Calculated properties

* CaLa2Te4 in #122: r2SCAN+rVV10 cell volume per atom 32.1 Å3/atom
* Rb2Sn(OH)6 in R-3: r2SCAN+rVV10 magnetization M 0.00 μB per atom
* double perovskite Nd2NiO6Ru: DFT (r2SCAN) cell volume per atom 12.0 Å3/atom
* O24P6Ti3W in #146: DFT (r2SCAN) density 3.25 g cm⁻³, energy relative to competing phases 2 meV/atom, cohesive energy 5.90 eV/atom
* CrO6SmTe in #163: r2SCAN+U+rVV10 density 6.22 g cm⁻³, energy relative to competing phases -8 meV/atom
* Ga2Rh5Y3 in #127: DFT (r2SCAN) magnetization M 0.00 μB per atom
* wurtzite-derived GeMgN2: G0W0 from r2SCAN (with r2SCAN's spin-orbit coupling added) calculated minimum direct band gap (G0W0+SOC) 4.63 eV, calculated energy of the minimum direct gap above Eg in G₀W₀ with SO coupling 0.00 eV
* Pt2NiSn in I4/mmm: DFT-LDA bulk modulus B0 233 GPa
* GaPtZr6 in #123: DFT (r2SCAN) shear modulus G 24 GPa, Young modulus 68 GPa
* CaN3Ti2 in #71, (101) facet: DFT (r2SCAN) E_surf 1.71 J/m²
* CaO5Ti2 in #55, (111) facet: DFT (r2SCAN) E_vac − E_VBM 6.24 eV
* Ag2GeHgS2Te2 in #5: G0W0 from r2SCAN, before the exciton calculated Eg (G0W0, no excitonic correction) 0.84 eV
* CsCuSe4 in P212121: hybrid DFT (HSE06) calculated direct band gap 2.01 eV, calculated electronic band gap Eg with SOC included 1.91 eV
* HgBeTe2 in I-42d, Sb on Te's site: the study of a defect (r2SCAN+rVV10, against HSE06's band edges) dopant defect formation energy with EF at the centre of the gap 0.47 eV
* BaO2Zn in #152: the study of doping limits (r2SCAN, against HSE06's band edges) CBM energy minus n-type Fermi-level pinning energy 0.43 eV, E_pin(p-type) − E_VBM 0.45 eV
* Na8SnSb4 in Fd-3m, (110) surface: r2SCAN+rVV10 E_surf 0.36 J/m²
* Hf3B3C in Cmcm: r2SCAN+rVV10 bulk modulus B0 236 GPa
* MnCo3Ga2 in Cmmm: DFT (r2SCAN) magnetization M 0.00 μB per atom
* BaSSe2 in #113: r2SCAN+rVV10 calculated energy band gap 1.29 eV
* Ag5InSn in P21/m: DFT (r2SCAN) magnetization M 0.00 μB per atom
* Hf3Si in P42/n, compare: mixture: LDA against the same mixture relaxed again LDA energy relative to the mixture of competing phases 40 meV/atom
* LaAu3Si2 in Cmcm, elements: metals: r2SCAN+rVV10 E_form of the lowest-energy stoichiometric antisite pair 0.91 eV
* ordered ScMg0.75Zn0.25 in #123: DFT (r2SCAN) cell volume per atom 22.0 Å3/atom
* BaGe4O9 in #150: hybrid DFT (HSE06) calculated energy band gap 5.20 eV